non-crystalline InGaZnO4, O atom (bonded to 2 In, 1 Ga and 1 Zn; 3.74 Å from the defect) at interstitial H (charge +1; as a hydroxyl; nearest metals Zn at 2.2 Å, Ga at 2.4 Å, In at 2.7 Å, Ga at 2.8 Å and In at 2.9 Å) by LAK on r2SCAN geometries (remark: such values missed their lab check; a learned potential made the glass) => electric quadrupole coupling constant C_Q of the O-17 nucleus 2.58 MHz